DFT results

formula & symmetry & theory & remark & E$_{f}$ [eV atom⁻¹] \\
\hline
ordered Cs$_{0.5}$Rb$_{0.5}$CdSb$_{0.75}$As$_{0.25}$ & I4mm & PBEsol+D3(BJ) & doubtful: it includes the strain energy of another functional's geometry & -0.37 \\
La$_{3}$In$_{2}$ & Immm & r2SCAN meta-GGA & - & -0.56 \\